Calculated properties

The F(O)-Sc(Hf) complex in monoclinic HfO2 (charge -1, spin 1/2, on the O site with 3 Hf at a mean 2.08 Å, about C1 symmetry, nucleus: Hf with 6 O at 2.07 to 2.28 Å and 1 F at 2.19 Å, with the most spin) was studied in r2SCAN on HSE06 geometries (remark: hardly checked against measurements for such a metal; the orbital term is left out, and may be large; the isotropic part lacks core polarization), where its ¹⁷⁷Hf Fermi contact hyperfine interaction equals -16.0 MHz and its ¹⁷⁷Hf anisotropic hyperfine parameter b (A∥ = a + 2b) equals 5.33 MHz.